Simulation summary

compound; symmetry; method; computed E_g [eV]
Ca1 Mo6 Na2 Se8; P1, no. 1; DFT-r2SCAN; 1.2